{"compound": "tetragonal Ca4PtAu", "space_group": "P4/mmm, tetragonal", "system": "(101) surface plane, 16.2 Å film", "method": "HISS", "computed band gap [eV]": 0.00}
{"compound": "tetragonal CoPd8", "space_group": "I4/mmm, tetragonal", "method": "r2SCAN-L", "density of states within about 0.4 eV of the Fermi level [states/eV per atom]": 1.165, "spin polarisation near the Fermi level [%]": -29.16, "largest spin moment on one atom [μB]": 2.184}